Calculated properties

## MgCrGaS4 (space group Imma)
PBEsol+DMFT results
largest paramagnetic-state d-shell local moment at long times: 3.167 Bohr magnetons
max. d-shell μ_inst: 3.369 Bohr magnetons

## Sc8AsPS4 (space group Amm2)
r²SCAN results
density ρ: 3.692 g/cc
average nearest-neighbor distance: 2.531 angstrom
cell length a: 12.19 angstrom
b-axis length: 3.670 angstrom
c: 11.94 angstrom
mean separation ⟨d⟩ between arsenic and its 6 closest neighbors: 2.772 angstrom

## Sc2SbAsS6 (space group Pm, #6)
LDA results
direction-averaged hole mass mh (harmonic mean): 0.785 m_e
G_VRH: 21.66 GPa
Hill Young's modulus EH: 55.63 GPa
highest Γ-point phonon frequency of the simulation cell: 345.3 cm-1
ν (Hill average): 0.284

## K2Pb2O3 (space group I213, #199), neutral O self-interstitial, supercell size: 28 atoms, reference: pure elements
HSE06 results
remark: doubtful: it includes the strain energy of another functional's geometry
formation energy: 0.02 eV

## SbGaO3 (space group Cm, #8)
r²SCAN results
remark: doubtful
electron effective mass m*: 0.42 m_e

## AuAl (space group Cmcm, #63), Ga-for-Al substitution, 1 in every 12 substituted
r²SCAN results
energy of substitution: 0.46 eV

## Fe4Co3, (001) thin film, ~10 Å slab cut parallel to {100} of the cubic parent structure, with Mn occupying the outermost Fe sites
WC results
computed electronic band gap: 0.00 eV

## ordered PdGeSe0.5S0.5 (space group P21, #4)
GGA-PBEsol results
E_form: -0.49 eV/atom